## Au1 Mg1 Ti1 Zn1 (No. 216)
DFT-HSE06 results
formation enthalpy: -0.30 eV/atom

## LiTaOsSi (F-43m)
MS0 results
formation enthalpy: -0.40 eV/atom

## S1 Se1 Sn2 (No. 31)
DFT (LDA) results
formation enthalpy: -0.44 eV/atom

## lanthanum(III) telluride (No. 167)
DFT-PBEsol results
formation enthalpy: -1.44 eV/atom
lab value: La2Te3 (I-43d): formation enthalpy -187.5 kcal/mol, or -1.626 eV/atom (298 K)

## Bi1 F6 Ni1 Rb1 (No. 143)
DFT-PBEsol results
formation enthalpy: -2.23 eV/atom

## C1 S1 Sc1 Y1 (No. 186)
DFT-HSE06 results
formation enthalpy: -1.47 eV/atom

## Cl6 K1 Mg1 Rh1 (No. 149)
DFT-r2SCAN results
formation enthalpy: -1.62 eV/atom

## As4SOSe4 (Cm)
MACE-MPA-0+D3(BJ) (machine-learned potential) results
formation enthalpy: -0.26 eV/atom

## As2 Ca1 Cu2 (No. 164)
AM05 results
remark: doubtful: it includes the strain energy of another functional's geometry
formation enthalpy: -0.39 eV/atom

## D022 TaPt3 (I4/mmm)
r2SCAN+rVV10 results
formation enthalpy: -0.76 eV/atom

## Ge1 In2 N4 Zn1 (No. 121)
DFT (LDA) results
formation enthalpy: -0.44 eV/atom

## L10 PtPd (P4/mmm)
AM05 results
formation enthalpy: -0.03 eV/atom

## Li2 Si1 Te3 (No. 9)
r2SCAN+D3(BJ)-ATM results
remark: doubtful: it includes the strain energy of another functional's geometry
formation enthalpy: -0.63 eV/atom

## Hf3 O8 W1 (No. 71)
vdW-DF2 results
remark: doubtful: it includes the strain energy of another functional's geometry
formation enthalpy: -3.39 eV/atom

## In1 P4 Sn1 Tl1 Zn1 (No. 82)
PBEsol+D3(BJ) results
formation enthalpy: -0.05 eV/atom

## Cl1 N2 Sr2 (No. 15)
DFT-HSE06 results
formation enthalpy: -1.16 eV/atom

## Ga1 O1 P1 Zn1 (No. 29)
DFT-PBEsol results
formation enthalpy: -0.86 eV/atom

## N1 Ti1 W1 (No. 157)
DFT-PBEsol results
formation enthalpy: -1.00 eV/atom

## As1 Ba1 Sb1 (No. 38)
DFT-r2SCAN results
formation enthalpy: -0.94 eV/atom

## BiMoN3 (Pmc21)
DFT-PBEsol results
remark: doubtful: two programs disagree under PBEsol
formation enthalpy: 0.11 eV/atom

## LaAgMgIn4 (P4/mmm)
DFT-PBEsol results
formation enthalpy: -0.31 eV/atom

## Mo2 Ta3 (No. 166)
SevenNet-0 (machine-learned potential) results
formation enthalpy: -0.24 eV/atom

## Cd5 Mg2 S7 (No. 160)
vdW-DF-cx results
remark: doubtful: it includes the strain energy of another functional's geometry
formation enthalpy: -0.91 eV/atom

## Cu2 Ga3 Y1 (No. 191)
DFT-PBEsol results
formation enthalpy: -0.43 eV/atom

## Ag1 Au1 Cs4 Cu2 (No. 25)
DFT-r2SCAN results
formation enthalpy: 0.09 eV/atom

## Hg1 Pb3 Se3 Te1 (No. 160)
r2SCAN+SOC results
formation enthalpy: -0.37 eV/atom

## Ti4MoCo3 (P4/mmm)
DFT-r2SCAN results
remark: doubtful: a missing or small moment may come from starting with too little spin, or none
formation enthalpy: -0.24 eV/atom

## Hf1 Pt1 Se6 Sn1 (No. 149)
BEEF-vdW results
formation enthalpy: -0.61 eV/atom

## Cu2 Ga4 Sc1 (No. 166)
DFT-PBEsol results
formation enthalpy: -0.33 eV/atom

## Nb3 Se4 Te4 W1 (No. 156)
r2SCAN+rVV10 results
formation enthalpy: -0.61 eV/atom

## monoclinic Ba₂BiSbO₆
DFT-HSE06 results
formation enthalpy: -2.04 eV/atom

## HfNb (Fd-3m)
MACE-MPA-0 (machine-learned potential) results
formation enthalpy: 0.11 eV/atom